Calculated properties

| Crystal | Symmetry | System | Method | Remark | Result |
|---|---|---|---|---|---|
| WSi2 | I4/mmm | free-standing 4.09 nm thick (110) film, 18 atomic layers | RPBE on rescaled r²SCAN geometries | this method missed its lab check on elements' work functions | work function 4.15 eV |
| a single Ti adatom on Ag(110) | - | - | transition-state theory on RPBE with r²SCAN+rVV10's prefactor | the same calculation in r2SCAN+rVV10 missed its lab check on barriers; the adatom is metastable, as it's lower once it enters or rearranges the surface; the prefactor is assumed, and may be tenfold off | adatom-surface atom exchange rate per path at 25 °C 4.6e+10 s⁻¹; adatom-surface atom exchange rate per path at 100 °C 1.2e+11 s⁻¹ |
| H-Ge(100) surface (2×1, 1 H on each dimer atom) | - | etch step (*Ge)2(*GeH)Ge(OH) + H2O(g) + H2O(g) → (*Ge)2Ge(OH)2 + *GeH2 + H2O(g) (H2O breaking the Ge-Ge dimer bond, with a second H2O as the proton's relay), 1.28 nm² surface cell | transition-state theory on HSE06-D3(BJ)//r²SCAN+rVV10 | r2SCAN+rVV10 missed its lab check on barriers | common logarithm of the rate coefficient in s⁻¹ for crossing the barrier from the adsorbed state at 25 °C -6.8; common logarithm of the rate coefficient in s⁻¹ for crossing the barrier from the adsorbed state at 250 °C 1.0; common logarithm of the rate coefficient in s⁻¹ for crossing the barrier from the adsorbed state at 600 °C 5.2 |
| amorphous In-Zn oxide (In:Zn = 5:1) | - | O atom (neighbours Zn at 1.98 Å (which has 4 O), In at 2.11 Å (5 O), In at 2.22 Å (6 O), In at 2.26 Å (4 O); 2.67 Å from the defect) at an O vacancy holding one H (charge +1; as H on metal; the missing O was bonded to 4 In; nearest metals In at 2.0 Å, In at 2.4 Å, In at 2.4 Å, In at 2.9 Å and In at 3.4 Å) | DFT-r2SCAN | not checked against measurements; a learned potential made the glass; without the cell's charged background, about 0.2 eV higher per unit of positive charge; with the core hole its sign may differ | initial-state O 1s binding energy relative to the average for oxygen in the defect-free film 0.70 eV; initial-state O 1s core-level binding energy shift relative to the same atom in the defect-free structure 0.45 eV |